Calculated properties

crystal	symmetry	system	method	remark	result	observed
Ti atom adsorbed on the surface of a freestanding 1T-ZrSe<sub>2</sub> monolayer	-	-	rev-vdW-DF2	such values missed their lab check	transition level above valence band (0/-1) 0.48 eV; transition level below conduction band (0/-1) -0.03 eV; transition level relative to the vacuum level (0/-1) -5.28 eV; transition level above valence band (-1/-2) 0.73 eV; transition level below conduction band (-1/-2) -0.27 eV; transition level relative to the vacuum level (-1/-2) -5.03 eV	-
bixbyite indium sesquioxide	-	nitrogen incorporated on the oxygen sublattice (N<sub>O</sub>), in its lowest form at each charge	DFT (r2SCAN)	not checked against measurements	transition level above valence band (+2/0) 0.66 eV; pressure coefficient of the transition level's height above the valence band (+2/0) -14 meV/GPa; pressure coefficient of the transition level's depth below the conduction band (+2/0) 48 meV/GPa	-
diamond-cubic Ge	Fd-3m	Br on Ge's site	G0W0@r²SCAN + r²SCAN relaxation energies	an unsure finite-size correction; spin-orbit coupling matters here, and is left out; a charge may not be stable; not converged with the cell's size; not checked against measurements	transition level above valence band (+2/+1) 0.14 eV	-
an adatom of Ni on free-standing monolayer PdSe2 (pentagonal)	-	-	hybrid DFT (HSE06)	the carrier is lower when delocalised; such values missed their lab check	transition level above valence band (+1/0) -0.40 eV; transition level below conduction band (+1/0) 2.61 eV; transition level relative to the vacuum level (+1/0) -6.37 eV	-
gallium(III) nitride	-	zinc incorporated on the gallium sublattice (Zn<sub>Ga</sub>), in its lowest form at each charge	DFT (r2SCAN)	not checked against measurements	transition level above valence band (0/-1) 0.25 eV; pressure coefficient of the transition level's height above the valence band (0/-1) 2 meV/GPa; pressure coefficient of the transition level's depth below the conduction band (0/-1) 33 meV/GPa	GaN (P63mc): defect level above the valence band = 1.2 eV (for Zn, acceptor, one of four Zn-related levels)
Cr on Mo's site beside a vacancy of Se in free-standing monolayer 2H-MoSe2	-	-	r²SCAN+rVV10	such values missed their lab check	transition level above valence band (+1/0) -0.08 eV; transition level below conduction band (+1/0) 1.65 eV; transition level relative to the vacuum level (+1/0) -5.66 eV; transition level above valence band (0/-1) 0.89 eV; transition level below conduction band (0/-1) 0.68 eV; transition level relative to the vacuum level (0/-1) -4.69 eV	-
OH on Se's site in free-standing monolayer 1T-HfSe2	-	-	rev-vdW-DF2	such values missed their lab check	transition level above valence band (+1/-1) 0.53 eV; transition level below conduction band (+1/-1) 0.04 eV; transition level relative to the vacuum level (+1/-1) -5.16 eV	-
Si on Sn's site in free-standing monolayer 1T-SnS2	-	-	dielectric-dependent range-separated hybrid r²SCAN	the defect holds the carrier little better than the perfect sheet does; one charge is never the lowest in HSE06 (negative U); such values missed their lab check	transition level above valence band (+1/0) 0.45 eV; transition level below conduction band (+1/0) 3.14 eV; transition level relative to the vacuum level (+1/0) -7.58 eV	-